Simulation summary

formula & symmetry & functional & remark & formation energy from the elements [eV atom⁻¹] \\
\hline
As2 Fe2 Sr1 & #139 & PBE & doubtful: it includes the strain energy of another functional's geometry & -0.42 \\
SiSn & P63/mmc & PBE & - & 0.40 \\
Al1 As1 Ga1 Sb1 & #25 & PET-MAD-S 1.6 (machine-learned potential) & - & -0.36 \\
Ge1 N4 Si1 Zr1 & #8 & PBE & doubtful: it includes the strain energy of another functional's geometry & -0.53 \\
Cd1 O8 Ta2 Zr1 & #8 & SevenNet-0+D3(BJ) (machine-learned potential) & - & -2.66 \\
Mo1 Si4 Ti3 & #6 & PBEsol & doubtful: it includes the strain energy of another functional's geometry & -0.71 \\
O8 Si1 Ti1 Zr2 & #12 & PBEsol & - & -3.10 \\
Cd1 Cr1 O6 Sr3 & #167 & PBE+U & - & -2.57 \\
Al1 As2 Ga2 N2 Sb1 & #156 & PBE & - & -0.05 \\
RuIrNiSi6 & I4mm & PBE & - & -0.38 \\
Ba1 O6 Sn1 Sr1 Zr1 & #84 & MACE-MPA-0 (machine-learned potential) & - & -2.88 \\
Hf3SnO8 & Cmmm & PBE & - & -2.86 \\